rev-vdW-DF2 predicts that the AlI3 adsorbate on the CoAl(110) slab with mixed Al–Co termination and a pre-existing Cl adlayer of 6.6 atoms/nm² (0.91 nm² cell) (remark: the layer rearranges into a higher form than its reference, and a lower one may exist) has a shortest Al–Co bond length between adsorbate and surface of 2.52 Å, a shortest bond from adsorbate Al to surface Al of 2.82 Å, a shortest I–Co bond length between adsorbate and surface of 2.59 Å, a shortest I–Al bond length between adsorbate and surface of 2.79 Å and a longest Al-I bond length in the adsorbate of 2.99 Å.